r2SCAN meta-GGA predicts that a silicon-on-lanthanum substitution in A-type La$_2$O$_3$ (total spin moment of 1 μB in the 0 charge state and 0 μB in the -1 charge state, with a metastable structure in the 0 charge state) (remark: one charge is never the lowest (negative U); the host also self-traps holes; such values missed their lab check) has an emission width at 0 K (hole capture at charge -1) of 0.53 eV.